Calculated properties

formula; symmetry; theory; ΔEf [eV/atom]
cubic VScBa2O6; Fm-3m; DFT (r2SCAN); -3.22
Zr3Nb11C4; P4mm; DFT (r2SCAN); -0.39
monoclinic AlZnMn4Y3; C2/m; r2SCAN+rVV10; -0.22
rhombohedral Ni17Gd2; R-3m; DFT (r2SCAN); -0.15
orthorhombic Zn3Lu; Pnma; DFT (r2SCAN); -0.37
Na2Li2BaTe3; P4mm; DFT (r2SCAN); -1.33
orthorhombic Sn4Rb3Cs5Cl16; Pmc21; r2SCAN+rVV10; -1.85
orthorhombic NiTm2BaO5; Immm; r2SCAN+U; -3.20
monoclinic Ag2F5; C2/m; DFT (r2SCAN); -1.25
rhombohedral MoNa3O3F3; R3; DFT (r2SCAN); -2.64
Cs4Sb2I3Cl9; Amm2; HSEsol; -1.35
cubic Si2O3Br2; I213; DFT (r2SCAN); -2.22